DFT results

At the DFT-r2SCAN level, an O atom (bonded to 2 In and 2 Zn; 3.26 Å from the defect) at an O vacancy holding two H (charge +2; as one H on metal and a hydroxyl; the missing O was bonded to 2 In, 1 Ga and 1 Zn; nearest metals Ga at 2.0 Å, In at 2.2 Å, Zn at 2.5 Å, In at 2.5 Å and Zn at 3.2 Å) in amorphous InGaZnO4 (remark: such values missed their lab check; a learned potential made the glass) shows a quadrupole coupling C_Q of ¹⁷O of 2.37 MHz and a field-gradient asymmetry η of 0.21.